{"formula": "CdPbBi2", "sg": "P-4m2", "xc": "LDA", "average volume per atom [Å³ per atom]": 28.2}
{"formula": "β-sodium disulfide", "case": "+1% [0001] uniaxial strain, lateral dimensions fixed", "xc": "PBE", "remark": "doubtful", "mean clamped-ion dielectric constant": 4.038, "directionally averaged long-wavelength refractive index": 2.009}
{"formula": "ScSr2TaO6", "sg": "Pmm2", "xc": "PBE+rVV10L", "theoretical lowest direct bandgap [eV]": 1.593}
{"formula": "BaPbTi2O6", "sg": "P4mm", "xc": "SCAN", "theoretical lowest direct bandgap [eV]": 2.512}
{"formula": "Cs2AuO4", "sg": "I4/mmm", "xc": "PBEsol", "electronic density of states near the Fermi level (within about 0.2 eV) [states/eV per atom]": 1.338}
{"formula": "germanium carbide (GeC)", "sg": "R-3m", "case": "at a pressure of 6 GPa", "xc": "PBE+D3(BJ)", "remark": "doubtful", "theoretical band gap E_g [eV]": 0.21}
{"formula": "In2B2N3P", "sg": "Pmm2", "xc": "rev-vdW-DF2", "electronic density of states near the Fermi level (within about 0.2 eV) [states/eV per atom]": 0.414}
{"formula": "Zr4CBi4", "sg": "I4/mmm", "xc": "LDA", "electronic density of states near the Fermi level (within about 0.2 eV) [states/eV per atom]": 0.924}